Computed values

| crystal | space group | case | experimental value | theory | remark | result |
|---|---|---|---|---|---|---|
| RhCoZrMg | P-42m | in the MgZrRuRh lattice | - | MS-PBEl | - | average DOS within approximately ±0.4 eV of the Fermi level 0.437 states/eV per atom |
| Co2Pt5Zr | I4/mmm | opposite spins on successive (110) layers | - | DFT-HSE06 | - | average DOS within approximately ±0.4 eV of the Fermi level 0.301 states/eV per atom; largest atomic spin magnetic moment 2.531 μ_B; energy relative to the ferromagnetically initialized state 15.38 meV per Co atom |
| V6Ta4GeSi | P-3m1 | - | - | SCAN | - | average DOS within approximately ±0.4 eV of the Fermi level 1.023 states/eV per atom |
| IrRu2Ti3 | I4/mmm | I4/mmm ordering, 67% unlike pairs | - | OFR2 | - | average DOS within approximately ±0.4 eV of the Fermi level 0.940 states/eV per atom |
| Ta4Sn4TeSe3 | I4mm | - | - | r2SCAN+rVV10+SOC | - | average DOS within approximately ±0.4 eV of the Fermi level 0.415 states/eV per atom |
| Hf3TaS2Te5Se | Pm | +3% biaxial strain in the (010) plane, other dimensions held | - | DFT-r2SCAN | - | average DOS within approximately ±0.4 eV of the Fermi level 0.383 states/eV per atom |
| Ga6ScMg5La3 | F222 | - | - | DFT-PBEsol | - | average DOS within approximately ±0.4 eV of the Fermi level 0.565 states/eV per atom |
| Ir4Mg2SrSi4 | I-42m | -2% axial strain in the [100] direction | - | mTASK | - | average DOS within approximately ±0.4 eV of the Fermi level 0.341 states/eV per atom |
| Sn2AuCu9 | P4/mmm | in the Pd9AuSn2 lattice | - | DFT-r2SCAN | - | average DOS within approximately ±0.4 eV of the Fermi level 0.322 states/eV per atom |
| Ca3Sb2P | P-62m | - | - | DFT-r2SCAN | doubtful | average DOS within approximately ±0.4 eV of the Fermi level 0.102 states/eV per atom |
| Sb6SeS5 | P1 | - | - | DFT (LDA) | - | average DOS within approximately ±0.4 eV of the Fermi level 0.134 states/eV per atom |
| Ge2Cu3ZnO6 | P4mm | in the Ge2Sn3ZnO6 lattice | - | DFT (LDA) | - | average DOS within approximately ±0.4 eV of the Fermi level 0.279 states/eV per atom; near-EF spin polarization -7.07 % |
| Ni5CoS8 | F-43m | - | - | DFT-r2SCAN | - | average DOS within approximately ±0.4 eV of the Fermi level 0.545 states/eV per atom |
| Fe5NbHf4 | P4/mmm | opposite spins on successive (100) layers | - | DFT-PBEsol | - | average DOS within approximately ±0.4 eV of the Fermi level 0.693 states/eV per atom; largest atomic spin magnetic moment 0.696 μ_B; energy relative to the ferromagnetically initialized state 1.65 meV per Fe atom |
| Co3Pt4Cu5 | P3m1 | - | - | DFT-PBEsol | - | average DOS within approximately ±0.4 eV of the Fermi level 0.751 states/eV per atom; near-EF spin polarization -33.05 %; largest atomic spin magnetic moment 1.836 μ_B |
| BiSc4Se3 | P2/c | - | - | r2SCAN+SOC | - | average DOS within approximately ±0.4 eV of the Fermi level 0.555 states/eV per atom |
| Bi4Rh3CoP4 | P1 | - | - | LAK | - | average DOS within approximately ±0.4 eV of the Fermi level 0.196 states/eV per atom |
| In2Ag6Au3 | C2/m | - | - | AM05 | - | average DOS within approximately ±0.4 eV of the Fermi level 0.274 states/eV per atom |
| CoHfSi | Pnma | under biaxial strain of +2.4% in the (001) plane, other dimensions fixed | - | BLYP | - | average DOS within approximately ±0.4 eV of the Fermi level 0.701 states/eV per atom |
| Mn4FeRu3Ni4In4 | P-43m | - | - | DFT-r2SCAN | - | average DOS within approximately ±0.4 eV of the Fermi level 0.673 states/eV per atom; near-EF spin polarization -5.61 %; largest atomic spin magnetic moment 3.800 μ_B |
| In3B5N5P3 | P3m1 | - | - | optB88-vdW | - | average DOS within approximately ±0.4 eV of the Fermi level 0.318 states/eV per atom |
| GeSn3S7Te | P3m1 | in the HfSn3S7Te lattice | - | SOGGA | - | average DOS within approximately ±0.4 eV of the Fermi level 0.177 states/eV per atom |
| In2PdRh | Fm-3m | - | - | mBEEF | doubtful | average DOS within approximately ±0.4 eV of the Fermi level 0.528 states/eV per atom |
| WNb2Hf2C5 | R3m | R3m ordering, 30% unlike pairs | - | DFT-r2SCAN | - | average DOS within approximately ±0.4 eV of the Fermi level 0.276 states/eV per atom; total energy with respect to the R3m configuration with 20% unlike-atom pairs -11.09 meV atom⁻¹ |
| Ag4Mg6Ba | P-6m2 | shear strain of +6.75% between the [11-20] and [0001] directions | - | mBEEF | - | average DOS within approximately ±0.4 eV of the Fermi level 0.508 states/eV per atom |
| NiCuSrP2 | F222 | F222 ordered phase | - | optB88-vdW | - | average DOS within approximately ±0.4 eV of the Fermi level 0.338 states/eV per atom |
| manganese(III) fluoride (MnF3) | Pm-3m | moments aligned ferromagnetically | MnF3 (monoclinic, C2/c): ordered moment = 4 μB (for Mn, neutron diffraction) | vdW-DF-cx | - | average DOS within approximately ±0.4 eV of the Fermi level 0.140 states/eV per atom; near-EF spin polarization 99.87 %; largest atomic spin magnetic moment 3.658 μ_B |
| Sn4SbAs2 | P1 | - | - | DFT-r2SCAN | - | average DOS within approximately ±0.4 eV of the Fermi level 0.326 states/eV per atom |
| WVS3Se | P3m1 | at 2 gigapascals | - | MS-PBEl | - | average DOS within approximately ±0.4 eV of the Fermi level 0.187 states/eV per atom; near-EF spin polarization -45.92 %; largest atomic spin magnetic moment 0.950 μ_B |
| AlNi4Hf2Mg | P-31m | - | - | GAM | - | average DOS within approximately ±0.4 eV of the Fermi level 0.683 states/eV per atom |
| Pt3NbS3Se5 | P3m1 | - | - | rVV10 | - | average DOS within approximately ±0.4 eV of the Fermi level 0.353 states/eV per atom |
| Mn3Fe2Co3 | Pmm2 | - | - | HISS | - | average DOS within approximately ±0.4 eV of the Fermi level 0.238 states/eV per atom; near-EF spin polarization 12.86 %; largest atomic spin magnetic moment 3.900 μ_B |